Calculated properties

binary-encounter-Bethe (BEB) theory on Hartree-Fock orbitals with an ωB97M-V threshold predicts that gaseous P(NCO)3 (name: tris(isocyanato)phosphine) (remark: not checked against measurements) has a total electron-impact ionization cross section at 70 eV of 13.6 Å², a total electron-impact ionization cross section at 100 eV of 14.0 Å², a total electron-impact ionization cross section at 200 eV of 12.0 Å², a total electron-impact ionization cross section at 500 eV of 7.45 Å² and a total electron-impact ionization cross section at 1000 eV of 4.63 Å².